| Formula | Space group | Method | Result |
|---|---|---|---|
| Zn₂Ni₃RuO₈ | R-3m, #166 | r²SCAN | site magnetic moment (max.) 1.41 Bohr magnetons; μ0M 0.16 T; absolute spin polarisation at the Fermi level 100 %; ferromagnetic stabilization energy relative to the lowest competing magnetic order -70 meV per magnetic atom |
| FeVO2(OH)2 | Fdd2 | HSE06 | site magnetic moment (max.) 3.98 Bohr magnetons; μ0M 0.00 T |
| GaCrO₃ | R-3, #148 | r²SCAN+U | site magnetic moment (max.) 2.43 Bohr magnetons; μ0M 0.00 T; ferromagnetic stabilization energy relative to the lowest competing magnetic order -37 meV per magnetic atom |
| Cr3O4 | I41/amd | r²SCAN | site magnetic moment (max.) 2.96 Bohr magnetons; μ0M 0.00 T; ferromagnetic stabilization energy relative to the lowest competing magnetic order -44 meV per magnetic atom |